Computed values

When Al4TaNb3O16 (P2) is calculated with HSE06, the computed direct band gap is 4.44 eV.
When VP (hexagonal, P63/mmc) is measured, the density is 5 g/cm³ (theoretical density). When VP (No. 194) is calculated with r²SCAN+rVV10, the density ρ is 4.76 g/cm^3, the cohesive energy per atom is 5.03 eV/atom and the DOS at the Fermi level is 0.569 per eV per atom.
When Mn3Te2Cl4 (Pnnm) is calculated with r²SCAN+rVV10, the maximum atomic magnetic moment μ_max is 4.40 μB, the magnetic polarization J is 0.00 T and the ferromagnetic stabilization energy relative to the lowest competing magnetic order is -56 meV per magnetic atom.
When Sr3CoNbN4 (P-1) is calculated with r2SCAN, the volume is 18.3 Å³/atom.